Relaxed structures from a DFT study of Se on N's site in ScAl7N8 (Cm)

They can include metastable forms and reference structures, such as a clean host or a free molecule. Learned potentials proposed many of the starting structures, and made any amorphous part.

A periodic cell (Al28N31Sc4Se, charge +1), relaxed in r2SCAN with forces of up to 0.26 eV/Å left:
64
Lattice="-5.0116 6.3218 5.4805 5.0116 6.3218 -5.4805 -5.0257 6.3218 -5.484" pbc="T T T"
Al 0.048 11.039 -8.164
N -0.632 9.464 -7.406
Al -2.514 9.444 -7.285
Al -2.44 12.643 -7.317
N -0.534 12.642 -7.312
Al -0.598 6.319 -5.458
Se 1.894 6.319 -5.47
Sc 0.019 9.444 -5.475
Al -4.978 9.512 -5.477
N -3.064 9.48 -5.479
N 2.098 9.537 -5.475
Sc -5.001 12.642 -5.489
N -2.934 12.642 -5.497
Al -4.978 15.773 -5.476
N -3.064 15.804 -5.478
Al -2.46 11.049 -4.604
Al -2.46 14.235 -4.604
Al -2.563 7.948 -4.484
N -5.51 8.024 -4.469
N -5.607 10.979 -4.504
N -0.584 11.137 -4.524
N -5.606 14.305 -4.504
N -5.51 17.261 -4.467
N -0.704 7.856 -4.448
Al 2.693 8.189 -4.369
N -3.073 11.024 -2.799
Al 0.049 11.048 -2.771
N -3.072 14.26 -2.8
N -3.086 4.723 -2.676
N 1.946 4.71 -2.678
Al 0.022 4.752 -2.733
Al -4.964 7.923 -2.684
N -3.086 7.918 -2.676
Al 0.021 7.889 -2.734
N 1.946 7.931 -2.679
Al -4.996 11.054 -2.747
Al -4.996 14.23 -2.746
Al -2.388 12.642 -2.175
N -0.548 12.642 -1.995
N -0.607 6.32 -1.938
N -5.643 9.498 -1.927
Al -7.532 12.641 -1.903
N -5.637 12.642 -1.879
N -0.52 3.148 -1.826
Al -2.423 3.153 -1.824
Al -2.494 6.32 -1.831
Al -7.525 9.518 -1.803
Al -2.423 9.488 -1.823
N -0.519 9.492 -1.826
Al -4.989 6.32 0.014
N -3.041 6.32 0.008
N -2.913 9.425 0.006
Sc -4.993 9.518 0.005
N -7.898 12.643 -0.004
Sc -0.015 12.642 -0.009
Al -2.455 4.775 0.927
Al -2.455 7.866 0.927
N -5.595 7.825 0.956
Al -7.574 11.015 0.996
N -5.715 11.105 1.034
Al -2.318 10.772 1.113
N -3.077 4.738 2.73
Al -4.962 7.914 2.709
N -3.077 7.902 2.73

A periodic cell (Al28N31Sc4Se, charge -1, atomic moments summing to 1 μB), relaxed in r2SCAN with forces of up to 0.15 eV/Å left:
64
Lattice="-5.0116 6.3218 5.4805 5.0116 6.3218 -5.4805 -5.0257 6.3218 -5.484" pbc="T T T"
Al 0.069 11.015 -8.13
N -0.623 9.44 -7.37
Al -2.4 12.642 -7.391
Al -2.503 9.448 -7.3
N -0.496 12.642 -7.297
Al -0.711 6.32 -5.46
Sc 0.055 9.375 -5.454
Al -4.955 9.543 -5.474
N -3.05 9.503 -5.5
N 2.14 9.509 -5.455
Sc -4.951 12.642 -5.502
N -2.881 12.642 -5.535
Al -4.955 15.74 -5.474
N -3.05 15.781 -5.5
Sc 4.619 6.32 -5.439
Al -2.42 11.047 -4.625
Al -2.42 14.237 -4.625
Al -2.657 7.932 -4.49
N -5.59 11.02 -4.508
N -0.548 11.111 -4.549
N -5.591 14.264 -4.508
N -0.78 7.85 -4.423
N -5.412 8.149 -4.4
Al 2.774 8.109 -4.38
N -5.412 17.135 -4.4
N -3.071 11.021 -2.829
Al 0.054 11.048 -2.779
N -3.071 14.264 -2.829
N 1.937 4.703 -2.695
Al 0.012 4.756 -2.745
Al 0.012 7.885 -2.745
N 1.936 7.937 -2.695
Al -5.002 11.069 -2.738
Al -5.002 14.215 -2.738
N -3.072 4.714 -2.635
Al -4.943 7.948 -2.649
N -3.072 7.926 -2.635
Al -2.378 12.642 -2.201
N -0.55 12.642 -2.086
N -0.602 6.32 -1.931
N -5.635 9.523 -1.889
Al -7.608 12.642 -1.878
N -5.704 12.642 -1.895
Al -2.407 3.131 -1.807
N -0.508 3.153 -1.828
Al -2.485 6.32 -1.813
Al -7.515 9.514 -1.82
Al -2.408 9.51 -1.807
N -0.508 9.487 -1.828
Se -3.266 12.642 -0.06
Al -4.97 6.32 0.023
N -3.028 6.32 0.025
N -2.872 9.453 0.025
Sc -4.957 9.587 0.026
N -7.929 12.642 -0.002
Al -2.438 4.76 0.931
N -5.559 7.851 0.931
Al -2.438 7.88 0.931
Al -7.668 11.03 0.99
Al -2.237 10.853 1.1
N -5.791 11.112 1.058
N -3.08 4.728 2.722
Al -4.958 7.915 2.701
N -3.079 7.912 2.722

A periodic cell (Al28N31Sc4Se, charge -3), relaxed in r2SCAN with forces of up to 0.32 eV/Å left:
64
Lattice="-5.0116 6.3218 5.4805 5.0116 6.3218 -5.4805 -5.0257 6.3218 -5.484" pbc="T T T"
Al 0.088 11.021 -8.08
Al -2.355 12.643 -7.527
N -0.631 9.444 -7.359
Al -2.512 9.463 -7.308
N -0.45 12.643 -7.236
N -2.838 12.643 -5.569
N -3.047 9.537 -5.518
Al -4.948 9.563 -5.468
Sc -4.907 12.643 -5.484
Al -4.947 15.724 -5.467
N -3.046 15.75 -5.517
Al -0.848 6.321 -5.447
Sc 4.535 6.321 -5.416
Sc 0.084 9.283 -5.431
N 2.19 9.457 -5.395
Al -2.392 11.054 -4.648
Al -2.392 14.232 -4.648
Al -2.796 7.955 -4.462
N -5.583 11.028 -4.493
N -0.52 11.088 -4.548
N -5.583 14.259 -4.493
N -0.887 7.855 -4.38
Al 2.851 7.935 -4.372
N -5.228 8.154 -4.378
N -5.227 17.132 -4.378
N -3.059 11.024 -2.851
N -3.058 14.262 -2.851
Al 0.043 11.034 -2.773
N 1.892 4.682 -2.7
Al -0.02 4.757 -2.739
Al -0.021 7.885 -2.739
N 1.891 7.962 -2.7
Al -5 11.08 -2.706
Al -4.999 14.206 -2.705
Al -4.924 7.942 -2.599
N -3.061 4.703 -2.548
N -3.061 7.94 -2.548
Al -2.388 12.643 -2.162
N -0.553 12.643 -2.089
N -0.603 6.321 -1.898
N -5.642 9.52 -1.88
Al -7.663 12.643 -1.888
N -5.792 12.642 -1.933
Al -2.405 3.094 -1.755
N -0.517 3.148 -1.81
Al -2.48 6.321 -1.76
Al -7.523 9.502 -1.827
Al -2.404 9.55 -1.755
N -0.516 9.494 -1.809
Se -3.454 12.647 -0.166
Sc -4.929 9.68 0.049
N -7.944 12.643 -0.006
Al -4.947 6.321 0.064
N -3.009 6.322 0.078
N -2.824 9.508 0.085
N -5.532 7.875 0.933
Al -2.432 4.732 0.957
Al -2.432 7.911 0.957
Al -7.807 11.01 1.019
Al -2.161 11.03 1.107
N -5.898 11.109 1.1
N -3.101 4.717 2.734
Al -4.968 7.93 2.708
N -3.1 7.925 2.734

A periodic cell (Al28N31Sc4Se, charge -3, atomic moments summing to 0.9 μB), relaxed in r2SCAN with forces of up to 0.44 eV/Å left:
64
Lattice="-5.0116 6.3218 5.4805 5.0116 6.3218 -5.4805 -5.0257 6.3218 -5.484" pbc="T T T"
Al 0.076 11.011 -8.082
N -0.615 9.42 -7.371
Al -2.396 12.635 -7.446
Al -2.499 9.479 -7.338
N -0.491 12.641 -7.274
N -2.86 12.638 -5.555
Al -4.947 9.545 -5.492
N -3.049 9.561 -5.54
Sc -4.928 12.63 -5.495
Al -4.965 15.725 -5.504
N -3.069 15.707 -5.542
Al -1.004 6.302 -5.422
Sc 0.067 9.283 -5.441
N 2.178 9.387 -5.412
Al -2.4 11.065 -4.62
N -0.519 11.077 -4.591
Al -2.399 14.214 -4.62
Al 2.852 7.757 -4.502
Al -2.839 7.991 -4.456
N -5.587 10.994 -4.521
N -5.58 14.267 -4.529
N -0.938 7.882 -4.384
N -5.175 8.114 -4.401
N -5.191 17.155 -4.4
Al -0.005 4.753 -2.765
Al 0.004 7.865 -2.776
N 1.942 7.913 -2.75
Al 0.062 11.013 -2.819
N -3.042 11.05 -2.824
Al -5.001 14.189 -2.756
N -3.048 14.214 -2.812
N 1.941 4.709 -2.745
Al -4.997 11.096 -2.739
Al -4.929 7.949 -2.604
N -3.081 4.687 -2.526
N -3.067 7.935 -2.54
N -0.438 12.64 -2.157
Al -7.674 12.639 -1.968
N -5.822 12.653 -2.017
N -0.588 6.314 -1.919
Al -7.509 9.468 -1.853
N -5.622 9.535 -1.879
N -0.491 9.476 -1.851
Al -2.314 12.633 -1.934
Al -2.393 3.064 -1.764
N -0.499 3.148 -1.829
Al -2.473 6.311 -1.778
Al -2.381 9.555 -1.775
Se -3.771 12.528 -0.099
Al -4.947 6.323 0.033
Sc -4.907 9.714 0.043
N -7.946 12.63 -0.035
Sc -0.237 12.636 -0.03
N -3.006 6.305 0.063
N -2.793 9.523 0.061
Al -2.431 4.682 0.928
N -5.528 7.893 0.886
Al -2.424 7.921 0.928
Al -7.867 10.946 1.034
Al -2.149 11.158 0.985
N -5.985 11.047 1.128
N -3.085 4.678 2.7
Al -4.952 7.945 2.659
N -3.089 7.951 2.698

A periodic cell (Al28N31Sc4Se, charge -2, atomic moments summing to 0.5 μB), relaxed in r2SCAN with forces of up to 0.32 eV/Å left:
64
Lattice="-5.0116 6.3218 5.4805 5.0116 6.3218 -5.4805 -5.0257 6.3218 -5.484" pbc="T T T"
Al 0.079 11.016 -8.108
N -0.628 9.443 -7.374
Al -2.397 12.642 -7.415
Al -2.504 9.458 -7.314
N -0.494 12.642 -7.285
Al -0.752 6.32 -5.46
Sc 0.064 9.319 -5.453
Al -4.95 9.548 -5.472
N -3.049 9.514 -5.514
Sc -4.939 12.642 -5.484
N -2.869 12.642 -5.546
Al -4.95 15.736 -5.472
N -3.049 15.77 -5.514
Sc 4.533 6.32 -5.449
N 2.161 9.499 -5.442
Al -2.407 11.045 -4.637
N -0.536 11.102 -4.558
Al -2.407 14.239 -4.636
Al -2.715 7.934 -4.484
N -5.587 11.018 -4.499
N -5.587 14.266 -4.499
N -0.835 7.845 -4.399
N -5.346 8.148 -4.384
Al 2.811 8.06 -4.424
N -5.346 17.136 -4.384
N -3.06 11.023 -2.843
Al 0.055 11.04 -2.788
N -3.06 14.261 -2.843
N 1.938 4.707 -2.723
Al 0.008 4.759 -2.75
Al 0.008 7.881 -2.75
N 1.938 7.934 -2.723
Al -4.992 11.072 -2.718
Al -4.992 14.212 -2.718
N -3.067 4.712 -2.603
Al -4.932 7.946 -2.628
N -3.067 7.929 -2.603
Al -2.377 12.642 -2.174
N -0.542 12.642 -2.1
N -0.59 6.32 -1.916
N -5.64 9.519 -1.894
Al -7.629 12.642 -1.884
N -5.738 12.642 -1.915
Al -2.4 3.113 -1.79
N -0.501 3.154 -1.827
Al -2.474 6.32 -1.797
Al -7.515 9.504 -1.834
Al -2.4 9.528 -1.79
N -0.501 9.487 -1.827
Se -3.346 12.642 -0.109
Al -4.96 6.32 0.032
N -3.017 6.32 0.039
N -2.85 9.463 0.039
Sc -4.947 9.643 0.028
N -7.945 12.642 -0.012
Al -2.436 4.75 0.936
N -5.548 7.86 0.923
Al -2.436 7.89 0.936
Al -7.727 11.028 0.996
Al -2.201 10.902 1.056
N -5.846 11.117 1.082
N -3.084 4.721 2.719
Al -4.957 7.922 2.693
N -3.084 7.919 2.719

A periodic cell (Al28N31Sc4Se, atomic moments summing to 0.6 μB), relaxed in r2SCAN with forces of up to 0.24 eV/Å left:
64
Lattice="-5.0116 6.3218 5.4805 5.0116 6.3218 -5.4805 -5.0257 6.3218 -5.484" pbc="T T T"
Al 0.057 11.027 -8.145
N -0.632 9.452 -7.392
Al -2.51 9.443 -7.286
Al -2.435 12.642 -7.321
N -0.531 12.642 -7.306
Al -0.659 6.32 -5.454
Se 1.881 6.321 -5.48
Sc 0.025 9.41 -5.466
Al -4.97 9.507 -5.464
N -3.06 9.485 -5.481
N 2.109 9.532 -5.475
Sc -4.987 12.642 -5.487
N -2.919 12.642 -5.497
Al -4.97 15.777 -5.463
N -3.059 15.798 -5.482
Al -2.448 11.044 -4.607
Al -2.448 14.24 -4.607
Al -2.603 7.93 -4.496
N -5.603 10.99 -4.507
N -0.574 11.125 -4.542
N -5.602 14.293 -4.507
N -0.729 7.853 -4.428
N -5.49 8.073 -4.414
Al 2.718 8.187 -4.371
N -5.49 17.211 -4.414
N -3.074 11.022 -2.807
Al 0.057 11.042 -2.786
N -3.074 14.262 -2.808
N -3.079 4.721 -2.663
N 1.943 4.712 -2.678
Al 0.018 4.752 -2.729
Al -4.954 7.935 -2.664
N -3.079 7.92 -2.662
Al 0.018 7.888 -2.729
N 1.943 7.928 -2.678
Al -4.996 11.056 -2.746
Al -4.996 14.229 -2.745
Al -2.383 12.642 -2.184
N -0.551 12.642 -2.08
N -0.605 6.32 -1.929
N -5.643 9.511 -1.912
Al -7.549 12.642 -1.901
N -5.642 12.642 -1.88
Al -2.416 3.144 -1.82
N -0.512 3.146 -1.823
Al -2.488 6.32 -1.828
Al -7.521 9.52 -1.805
Al -2.415 9.496 -1.82
N -0.512 9.494 -1.822
Sc -0.156 12.642 -0.056
Al -4.987 6.32 0.016
N -3.039 6.32 0.009
N -2.903 9.431 0.006
Sc -4.987 9.552 0.014
N -7.869 12.642 -0.022
Al -2.449 4.771 0.922
N -5.585 7.837 0.939
Al -2.449 7.87 0.922
Al -7.615 11.031 0.985
Al -2.294 10.775 1.11
N -5.741 11.11 1.052
N -3.071 4.732 2.718
Al -4.955 7.92 2.694
N -3.071 7.908 2.719

A periodic cell (Al28N31Sc4Se, charge +1), relaxed in r2SCAN with forces of up to 0.13 eV/Å left:
64
Lattice="-5.0116 6.3218 5.4805 5.0116 6.3218 -5.4805 -5.0257 6.3218 -5.484" pbc="T T T"
Al -0.043 10.997 -8.277
N -0.654 9.49 -7.409
Al -2.509 9.455 -7.316
Al -2.425 12.645 -7.336
N -0.447 12.645 -7.333
Al 0.028 6.323 -5.454
N 1.97 6.323 -5.482
Al -5 9.496 -5.473
N -3.048 9.484 -5.476
Sc 0.02 9.505 -5.514
N 2.081 9.495 -5.508
N -2.785 12.645 -5.486
Al -5.001 15.794 -5.473
N -3.048 15.805 -5.476
Al -0.095 12.644 -5.394
Sc -4.782 12.645 -5.031
Al 2.573 7.92 -4.593
N -0.577 7.838 -4.519
Al -2.472 7.892 -4.539
N -5.605 7.991 -4.549
N -5.637 10.938 -4.455
Al -2.423 11.027 -4.533
N -0.578 11.116 -4.466
Al -2.423 14.262 -4.533
N -5.638 14.351 -4.456
N -5.605 17.299 -4.549
Al 0.165 4.508 -2.856
Al 0.165 8.138 -2.855
N -3.159 4.692 -2.758
N 2.015 4.729 -2.76
N 2.015 7.917 -2.759
Al -5.054 7.972 -2.796
N -3.159 7.954 -2.758
Al -5.006 11.014 -2.693
N -3.102 11.056 -2.75
Al 0.042 11.122 -2.723
N -3.102 14.234 -2.749
Al -5.006 14.276 -2.693
Al -2.443 3.166 -1.851
N -5.666 9.479 -1.927
Al -2.443 9.479 -1.852
Al -2.526 12.645 -1.857
N -0.648 12.645 -1.937
N -0.522 3.102 -1.838
Al -3.072 6.323 -1.808
Se -0.702 6.323 -1.77
Al -7.522 9.513 -1.836
N -0.522 9.545 -1.838
Al -7.445 12.645 -1.831
N -5.532 12.645 -1.836
Sc -4.992 9.461 -0.034
N -2.932 9.473 -0.029
Sc -10.005 12.644 -0.027
N -7.93 12.644 -0.004
N -3.184 6.323 0.076
Al -2.486 4.748 0.935
Al -2.486 7.898 0.935
Al -2.439 11.047 0.886
Al -7.484 11.075 0.942
N -5.589 7.85 1.014
N -5.588 11.13 0.962
N -3.072 4.765 2.761
Al -4.97 7.846 2.758
N -3.072 7.881 2.761

A periodic cell (Al28N31Sc4Se, charge -1), relaxed in r2SCAN with forces of up to 0.39 eV/Å left:
64
Lattice="-5.0116 6.3218 5.4805 5.0116 6.3218 -5.4805 -5.0257 6.3218 -5.484" pbc="T T T"
Al -0.035 10.984 -8.226
N -0.641 9.478 -7.374
Al -2.488 9.452 -7.286
Al -2.435 12.622 -7.308
N -0.454 12.636 -7.314
N 2.167 9.499 -5.573
Al 0.018 6.322 -5.457
N -3.098 9.486 -5.469
N -2.913 12.653 -5.485
N -3.065 15.8 -5.475
Sc 0.07 9.533 -5.355
Al -0.066 12.663 -5.415
Al -5.027 15.798 -5.435
Sc -4.919 12.652 -5.172
N -0.675 7.768 -4.574
Al 2.547 7.944 -4.574
N -5.615 7.968 -4.559
Al -2.516 7.883 -4.541
N -5.639 10.93 -4.469
Al -2.494 11.05 -4.537
N -0.687 11.228 -4.522
Al -2.466 14.235 -4.545
N -5.626 17.294 -4.488
N -5.647 14.345 -4.418
Al 0.251 8.425 -3.028
Al 0.147 4.523 -2.847
N -3.148 4.696 -2.763
Al -5.087 7.95 -2.795
Al 0.088 10.956 -2.834
N 1.998 4.71 -2.734
N 2.082 7.86 -2.722
N -3.196 7.958 -2.742
Al -5.025 11.029 -2.71
N -3.13 11.043 -2.732
N -3.091 14.222 -2.75
Al -4.996 14.273 -2.663
N -0.626 12.581 -1.995
N -0.516 3.092 -1.87
Al -2.432 3.159 -1.881
Se -0.648 6.445 -1.936
Al -7.541 9.512 -1.863
N -5.677 9.484 -1.948
Al -2.502 12.621 -1.868
Al -2.999 6.325 -1.812
Al -2.473 9.479 -1.812
N -5.526 12.645 -1.826
Al -7.438 12.672 -1.798
N -0.613 9.551 -1.706
Sc -0.025 12.604 -0.056
Al -0.014 3.153 -0.004
Sc -5.033 9.459 -0.047
N -2.985 9.469 0.022
N -7.999 12.631 0.001
N -3.038 12.636 0.002
N -3.15 6.321 0.077
Al -2.456 11.042 0.92
Al -7.504 11.078 0.929
Al -2.499 4.707 0.962
N -5.62 7.846 0.997
Al -2.495 7.906 0.968
N -5.605 11.114 0.954
Al -4.98 7.815 2.742
N -3 4.828 2.797
N -3.082 7.89 2.781

A periodic cell (Al28N31Sc4Se, charge -3), relaxed in r2SCAN with forces of up to 0.25 eV/Å left:
64
Lattice="-5.0116 6.3218 5.4805 5.0116 6.3218 -5.4805 -5.0257 6.3218 -5.484" pbc="T T T"
Al -0.049 10.993 -8.235
N -0.613 9.463 -7.393
Al -2.462 9.445 -7.286
Al -2.414 12.632 -7.265
N -0.444 12.632 -7.305
N 2.172 9.522 -5.562
Al 0.007 6.313 -5.471
N 1.989 6.318 -5.467
Al -5.048 9.475 -5.457
N -3.101 9.48 -5.464
N -2.972 12.632 -5.463
Al -5.044 15.799 -5.459
N -3.098 15.791 -5.463
Sc 0.084 9.512 -5.378
Al -0.038 12.632 -5.437
Sc -4.98 12.637 -5.248
N -0.705 7.775 -4.613
Al -2.533 7.869 -4.566
N -5.623 7.977 -4.508
Al 2.53 7.972 -4.53
Al -2.498 11.052 -4.548
N -0.676 11.192 -4.542
Al -2.5 14.216 -4.55
N -5.618 17.299 -4.512
N -5.618 10.937 -4.43
N -5.619 14.339 -4.433
Al 0.273 4.234 -3.041
Al 0.276 8.383 -3.043
N -3.164 4.693 -2.762
N -3.166 7.935 -2.76
Al -5.065 7.955 -2.753
Al 0.097 10.992 -2.835
N 2.106 4.747 -2.673
N 2.11 7.876 -2.661
Al -4.987 11.017 -2.679
N -3.088 11.043 -2.737
N -3.09 14.23 -2.738
Al -4.989 14.254 -2.681
Se -0.573 6.311 -2.088
N -0.589 12.636 -2.043
Al -2.423 3.167 -1.866
N -5.624 9.487 -1.911
Al -2.423 9.462 -1.866
Al -2.467 12.638 -1.881
N -0.556 3.082 -1.76
Al -2.907 6.314 -1.823
Al -7.472 9.502 -1.803
N -0.555 9.542 -1.765
Al -7.423 12.634 -1.778
N -5.508 12.635 -1.832
N -2.842 9.441 -0.079
Sc -0.077 12.641 -0.079
N -8.063 12.634 -0.01
N -3.106 6.317 0.079
Sc -4.93 9.43 0.103
N -5.693 7.746 0.934
Al -2.472 10.991 0.944
Al -7.541 11.08 0.915
N -5.708 11.17 0.867
Al -2.474 4.696 0.984
Al -2.476 7.94 0.986
Al -4.912 7.964 2.637
N -2.992 4.785 2.811
N -2.988 7.838 2.814

A periodic cell (Al28N31Sc4Se, charge -2, atomic moments summing to 0.5 μB), relaxed in r2SCAN with forces of up to 0.42 eV/Å left:
64
Lattice="-5.0116 6.3218 5.4805 5.0116 6.3218 -5.4805 -5.0257 6.3218 -5.484" pbc="T T T"
Al -0.047 10.992 -8.234
N -0.634 9.471 -7.391
Al -2.481 9.451 -7.295
Al -2.44 12.626 -7.299
N -0.466 12.634 -7.316
N 2.163 9.507 -5.571
Al 0.003 6.33 -5.474
N 1.976 6.32 -5.479
N -3.108 9.487 -5.476
N -2.96 12.642 -5.485
Al -5.036 15.798 -5.452
N -3.086 15.797 -5.472
Sc 0.07 9.531 -5.368
Al -0.059 12.648 -5.436
Sc -4.969 12.64 -5.231
N -0.697 7.782 -4.599
Al -2.533 7.882 -4.557
Al 2.537 7.958 -4.556
Al -2.495 14.221 -4.554
N -5.623 7.975 -4.529
Al -2.508 11.056 -4.548
N -0.695 11.216 -4.539
N -5.617 17.299 -4.507
N -5.637 10.932 -4.45
N -5.635 14.339 -4.434
Al 0.207 4.34 -2.988
Al 0.258 8.411 -3.043
N -3.163 4.695 -2.766
N -3.183 7.946 -2.75
Al -5.08 7.956 -2.766
Al 0.088 10.968 -2.845
N 2.047 4.726 -2.723
N 2.089 7.876 -2.699
Al -5.014 11.024 -2.694
N -3.116 11.043 -2.738
N -3.098 14.225 -2.75
Al -4.996 14.265 -2.682
Se -0.601 6.357 -2.022
N -0.614 12.604 -2.023
Al -2.438 3.16 -1.879
N -5.644 9.488 -1.909
Al -2.491 12.628 -1.88
N -0.549 3.076 -1.816
Al -2.938 6.318 -1.824
Al -7.502 9.509 -1.831
Al -2.453 9.472 -1.84
N -5.529 12.648 -1.837
Al -7.442 12.661 -1.796
N -0.588 9.542 -1.738
Sc -0.057 12.629 -0.071
Al -0.027 3.153 0.009
N -2.905 9.459 -0.029
N -8.042 12.644 -0.012
N -3.13 6.317 0.069
Sc -4.977 9.454 0.066
Al -2.455 11.025 0.919
Al -7.537 11.088 0.914
N -5.683 11.172 0.897
Al -2.497 4.696 0.973
N -5.67 7.785 0.967
Al -2.485 7.92 0.966
Al -4.966 7.875 2.689
N -2.999 4.808 2.805
N -3.053 7.872 2.782

A periodic cell (Al28N31Sc4Se, atomic moments summing to 0.5 μB), relaxed in r2SCAN with forces of up to 0.35 eV/Å left:
64
Lattice="-5.0116 6.3218 5.4805 5.0116 6.3218 -5.4805 -5.0257 6.3218 -5.484" pbc="T T T"
Al -0.045 11.006 -8.278
N -0.649 9.481 -7.428
Al -2.505 9.455 -7.331
Al -2.423 12.65 -7.332
N -0.447 12.646 -7.329
N -2.957 6.337 -5.494
Al 0.025 6.329 -5.469
Al -5.006 9.488 -5.459
N -3.048 9.487 -5.481
Sc 0.009 9.509 -5.532
N 2.063 9.492 -5.489
N -2.852 12.636 -5.496
Al -5.011 15.803 -5.487
N -3.068 15.799 -5.479
Al -0.068 12.63 -5.416
Sc -4.853 12.634 -5.126
Al 2.571 7.919 -4.579
N -5.598 17.307 -4.555
Al -2.477 7.891 -4.55
N -0.578 7.85 -4.527
N -5.609 7.994 -4.515
Al -2.441 11.042 -4.543
N -0.589 11.118 -4.482
Al -2.456 14.242 -4.544
N -5.627 14.35 -4.473
N -5.637 10.936 -4.442
Al 0.219 4.324 -2.984
N -3.167 4.687 -2.758
N -3.14 7.948 -2.762
N 2.01 7.924 -2.751
Al -5.038 7.977 -2.766
Al 0.158 8.117 -2.849
N -3.091 11.059 -2.753
N 2.056 4.749 -2.748
Al -4.996 11.015 -2.682
Al 0.042 11.129 -2.738
N -3.107 14.235 -2.747
Al -5.004 14.265 -2.714
N -0.63 12.668 -1.97
Se -0.646 6.236 -1.885
N -5.643 9.484 -1.904
Al -2.431 9.482 -1.869
N -0.51 9.541 -1.862
Al -2.508 12.652 -1.865
N -0.562 3.084 -1.777
Al -2.453 3.161 -1.838
Al -3.006 6.316 -1.817
Al -7.496 9.511 -1.824
Al -7.445 12.636 -1.827
N -5.531 12.649 -1.843
N -2.872 9.467 -0.065
N -3.034 12.644 -0.003
N -3.154 6.323 0.066
Sc -4.955 9.452 0.067
Al -2.485 4.74 0.944
Al -2.479 7.913 0.937
Al -2.438 11.031 0.891
Al -7.509 11.083 0.926
N -5.652 11.186 0.917
N -5.643 7.779 0.982
Al -4.955 7.911 2.7
N -3.071 4.757 2.764
N -3.043 7.86 2.765
Sc -5.008 6.344 5.439

A periodic cell (Al28N31Sc4Se, charge +1), relaxed in r2SCAN with forces of up to 0.16 eV/Å left:
64
Lattice="-5.0116 6.3218 5.4805 5.0116 6.3218 -5.4805 -5.0257 6.3218 -5.484" pbc="T T T"
Al 0.025 11.064 -8.229
N -0.626 9.482 -7.483
Al -2.484 9.496 -7.391
Al -2.447 12.66 -7.29
Al -2.526 15.803 -7.31
N -0.523 12.617 -7.234
Sc -4.763 18.547 -5.752
Al -4.826 9.695 -5.634
N -2.93 9.52 -5.498
Sc -0.121 9.532 -5.536
N 1.952 9.502 -5.494
Sc -5.031 12.66 -5.462
N -2.964 12.666 -5.47
N -3.058 15.831 -5.451
Al -5.011 15.752 -5.423
Se -5.644 7.831 -4.589
Al 2.031 7.875 -4.552
N -0.499 7.829 -4.479
Al -2.438 7.898 -4.527
N -5.604 10.957 -4.515
Al -2.455 11.125 -4.521
N -0.597 11.178 -4.496
Al -2.461 14.226 -4.529
N -5.624 14.3 -4.482
N -5.629 17.264 -4.492
Al 0.05 4.803 -2.753
Al -4.978 11.02 -2.751
Al 0.023 11.064 -2.792
N -3.084 4.743 -2.717
N 1.95 4.785 -2.726
N -2.997 7.921 -2.685
Al -0.023 7.9 -2.665
N 1.873 7.895 -2.672
N -3.084 11.042 -2.733
Al -4.961 14.245 -2.747
N -3.065 14.252 -2.722
Al -4.856 7.895 -2.447
N -0.662 12.631 -1.994
N -0.524 3.211 -1.876
N -0.624 6.318 -1.909
N -5.642 9.482 -1.902
N -5.524 12.638 -1.89
Al -7.398 12.667 -1.888
Al -2.456 3.172 -1.812
Al -2.485 6.299 -1.81
Al -2.421 9.519 -1.801
N -0.519 9.525 -1.793
Al -2.539 12.645 -1.834
N -3.023 6.316 0.035
Sc -5.002 9.509 0.039
N -2.942 9.482 0.008
N -7.787 12.645 -0.019
Al -5.1 12.61 -0.024
N -3.176 12.589 -0.025
Al -4.968 6.325 0.072
Al -2.475 4.701 0.94
Al -2.474 7.916 0.948
Al -2.476 11.078 0.929
N -5.594 7.828 0.984
Al -7.435 11.06 0.987
N -5.596 11.156 1.005
N -3.077 4.761 2.772
Al -5 7.893 2.753
N -3.09 7.897 2.757

A periodic cell (Al28N31Sc4Se, charge -1), relaxed in r2SCAN with forces of up to 0.21 eV/Å left:
64
Lattice="-5.0116 6.3218 5.4805 5.0116 6.3218 -5.4805 -5.0257 6.3218 -5.484" pbc="T T T"
Al 0.014 11.063 -8.239
N -0.623 9.484 -7.508
Al -2.486 9.508 -7.387
N -0.52 12.631 -7.261
Al -2.445 12.654 -7.292
Al -4.768 9.973 -5.752
Sc -4.804 18.665 -5.694
N -2.793 6.31 -5.463
N -2.779 9.448 -5.478
Sc -0.223 9.526 -5.53
N 1.877 9.523 -5.491
Sc -4.979 12.556 -5.534
N -2.876 12.735 -5.47
Al -5.006 15.753 -5.424
N -3.05 15.842 -5.427
Al 2.036 7.905 -4.556
Se -5.626 8.039 -4.627
Al -2.49 11.13 -4.57
N -0.452 7.807 -4.459
Al -2.4 7.872 -4.5
N -0.608 11.195 -4.475
N -5.62 14.295 -4.494
Al -2.456 14.25 -4.513
N -5.601 17.281 -4.521
N -5.741 10.995 -4.396
N 2.025 4.793 -2.787
Al -0.003 11.069 -2.761
Al -4.991 14.227 -2.766
N -3.107 4.75 -2.705
N -3.041 7.934 -2.687
Al -0.01 7.915 -2.658
N 1.886 7.911 -2.665
Al -5.022 11.04 -2.723
N -3.111 11.047 -2.747
N -3.108 14.234 -2.726
Al 0.091 4.793 -2.552
Al -4.896 7.919 -2.473
N -0.681 12.619 -1.974
N -0.627 3.107 -1.921
N -0.7 6.4 -1.94
Al -7.413 12.663 -1.851
Al -2.501 3.154 -1.805
Al -2.524 6.32 -1.8
Al -7.537 9.494 -1.797
N -5.644 9.494 -1.836
Al -2.441 9.517 -1.812
N -0.539 9.521 -1.798
N -5.54 12.65 -1.82
Al -2.556 12.647 -1.847
N -3.082 6.33 0.036
N -2.929 9.486 0.002
Al -5.065 12.593 0.034
N -3.145 12.602 -0.027
Al -5.008 6.335 0.064
Sc -4.987 9.527 0.102
Al -2.454 7.902 0.941
Al -2.449 11.083 0.905
Al -2.543 4.722 0.964
N -5.588 7.831 0.993
Al -7.419 11.064 1.021
N -5.571 11.163 1.098
N -3.12 4.769 2.819
Al -5.02 7.877 2.756
N -3.092 7.89 2.763
